Simulation summary

Task: estimate the TPSS result for GaAl2Sb3 [P31m] (remark: doubtful: it includes the strain energy of another functional's geometry).
Answer: formation enthalpy -0.12 eV/atom

Q: What does DFT (PBEsol) give for rhombohedral ordered Sn0.8Ge0.2Se0.2Te0.8 [R3m]?
A: The formation enthalpy is -0.27 eV/atom.

Q: What does DFT (PBEsol) give for Hf2TaNbGe2 [Immm]?
A: The formation enthalpy is -0.65 eV/atom.

Q: What does r2SCAN+D3(BJ) give for monoclinic ordered GaSe0.5S0.5 [Cm]?
A: The formation enthalpy is -0.67 eV/atom.